Computed values

[HSE06 (relaxed in HSE06)] chlorine substituting for oxygen in amorphous InGaZnO4, at an O site originally bonded to Ga at 1.93 Å, Zn at 1.95 Å, Ga at 1.97 Å (remark: a learned potential made the glass; not checked against measurements; one site in one model): O-vacancy filling reaction energy vs. ½Cl2 (q_empty = 0, q_filled = +1, EF at CBM, favorable below zero) = -2.50 eV, O-vacancy filling reaction energy vs. ½Cl2 (q_empty = +2, q_filled = +1, EF at CBM, favorable below zero) = -1.42 eV